Computed values

Pm-3n Nb3Au(110) on R-3m LaSb5O12(10-14) by r2SCAN+rVV10 → minimum distance across the interface d_min 1.88 Å
tetragonal YSi2(001)/Sr2Sn(001) stack by r2SCAN+rVV10 → minimum distance across the interface d_min 2.63 Å, interface dipole potential 1.88 eV
Pm-3m BaMoO3(111) on P-3m1 Ba5Nb4O15(0001) by r2SCAN+rVV10 → minimum distance across the interface d_min 2.06 Å, interface dipole potential 1.81 eV
SnSe2(0001)/Ge(111) stack by r2SCAN+rVV10 → minimum distance across the interface d_min 2.38 Å
Cs2S(100)/Sc4C3(100) stack by r2SCAN+rVV10 → minimum distance across the interface d_min 2.51 Å
ZrN(100)/K2PtS2(001) stack by r2SCAN+rVV10 → minimum distance across the interface d_min 2.79 Å, interface dipole potential 1.44 eV
SrTa2O6(100)/trigonal SiO2(10-10) stack by r2SCAN+rVV10 → minimum distance across the interface d_min 1.62 Å
In(101)/ZrTe(10-11) stack, lattice match 3 by r2SCAN+rVV10 → minimum distance across the interface d_min 2.99 Å, work function of In minus that of ZrTe 0.715 eV
Ir(100)/hexagonal GaN(11-20) stack by r2SCAN+rVV10 → minimum distance across the interface d_min 2.12 Å, interface dipole potential 0.837 eV
Fm-3m LaN(100) on I-4 Cu2ZnSnS4(001), fit 2 by r2SCAN+rVV10 → minimum distance across the interface d_min 1.95 Å
P-3m1 PdTe2(0001) on R-3m CaCN2(01-12) by r2SCAN+rVV10 → minimum distance across the interface d_min 3.29 Å, interface dipole potential 0.444 eV
TiW(100) [bcc (100)]/BaAl2Te4(100) stack by r2SCAN+rVV10 → minimum distance across the interface d_min 2.76 Å, interface dipole potential 0.0256 eV
YIr2(111)/ZnSiO3(100) stack by r2SCAN+rVV10 → minimum distance across the interface d_min 2.26 Å
Ni2In3(01-11)/YNiBi(110) stack by r2SCAN+rVV10 → minimum distance across the interface d_min 2.62 Å, interface dipole potential 0.728 eV
Fm-3m Au(110) on Pmn21 AgCu2PS4(010) by r2SCAN+rVV10 → minimum distance across the interface d_min 2.45 Å, interface dipole potential 0.0670 eV
YB6(110)/BiFeO3(11-20) stack by r2SCAN+rVV10 → minimum distance across the interface d_min 1.38 Å
P63/m Ti3Se4(10-10) on Cmc21 ZrGeTe4(010) by r2SCAN+rVV10 → minimum distance across the interface d_min 2.60 Å, interface dipole potential -0.919 eV
LaMg3(100)/CaGeN2(001) stack by r2SCAN+rVV10 → minimum distance across the interface d_min 2.12 Å, interface dipole potential 0.212 eV
LuMg(110)/RuSi(110) stack by r2SCAN+rVV10 → minimum distance across the interface d_min 2.50 Å, interface dipole potential -1.50 eV
Ta4N5(100)/BaGeF6(11-20) stack by r2SCAN+rVV10 → minimum distance across the interface d_min 2.16 Å, interface dipole potential 0.0493 eV
Cu15Si4(100)/SnSe(010) [Cmcm] stack by r2SCAN+rVV10 → minimum distance across the interface d_min 2.48 Å, interface dipole potential 0.781 eV
TaGe2(0001)/As2O5(101) stack by r2SCAN+rVV10 → minimum distance across the interface d_min 1.86 Å, interface dipole potential -1.17 eV
Ni5Ge3(100)/CsBr(110) stack by r2SCAN+rVV10 → minimum distance across the interface d_min 2.43 Å, interface dipole potential 1.80 eV
TaS2(0001)/BaPdS2(110) stack, lattice match 2 by r2SCAN+rVV10 → minimum distance across the interface d_min 3.25 Å, interface dipole potential 2.42 eV